[r2SCAN+SOC] HfCoGa2 (space group Cmcm), +1% biaxial strain in the (100) plane: N(E) within ~0.2 eV of E_F = 0.407 states/eV per atom
[r2SCAN-L] W4Mo3 (space group R-3m): N(E) within ~0.2 eV of E_F = 0.498 states/eV per atom
[PBEsol+DMFT] B2 CoGa (space group Pm-3m): long-time d-shell moment in the paramagnet (maximum over sites) = 0.202 μ_B, largest instantaneous d-electron local moment = 1.370 μ_B, effective mass enhancement = 1.486
[r2SCAN meta-GGA] Cd5CuO6 (space group P31m): N(E) within ~0.4 eV of E_F = 0.173 states/eV per atom, spin polarization P close to the Fermi level = -79.73 %, largest single-site spin moment (m_max) = 0.677 μ_B